{"compound": "rhombohedral CaY₃H₆", "space_group": "R-3m", "method": "r²SCANh", "formation enthalpy [eV per atom]": -0.67}
{"compound": "triclinic YNiNbO₅", "space_group": "P-1", "method": "r²SCAN+U", "formation enthalpy [eV per atom]": -2.90}
{"compound": "BaZn4O5", "space_group": "Cmc21", "method": "DFT (r2SCAN)", "formation enthalpy [eV per atom]": -1.83}
{"compound": "monoclinic HgZnSeI₂", "space_group": "Cm", "method": "DFT (r2SCAN)", "formation enthalpy [eV per atom]": -0.50}